First-principles data

r2SCAN+rVV10 run on pristine (001) facet of monoclinic-phase ZrO2, etch step *ZrF + HF(g) → *ZrF-F + H (on 1 O), where F is shared with Zr (HF splitting its H-F bond; once the site has reacted with 1 HF), A_cell = 1.07 nm² (remark: the surface is metastable, as it has a lower form) finished: ZPE(adsorbed reactant state) − ZPE(separated reactants) = 0.05 eV, ZPE correction to the reaction energy (separated reactants → product) = 0.12 eV
r2SCAN+rVV10 run on α-cristobalite SiO2(101) surface with 4.9 single silanol groups/nm², reaction O-Al(iBu)2* + H2O → O-Al(iBu)(OH)* + isobutane (co-reactant's ligand exchange; following O-H* + Al(iBu)3 → O-Al(iBu)2* + isobutane; the grafted Al is bonded to one O and one OH of the surface), A_cell = 1.63 nm² (remark: includes a rearrangement of the surface) finished: vibrational zero-point contribution to the adsorption energy ΔE_ads in the pre-reaction complex = 0.10 eV